First-principles data

rhombohedral FrGdPo2 (space group R-3m, #166) | r²SCAN+rVV10 | E_f -1.34 eV per atom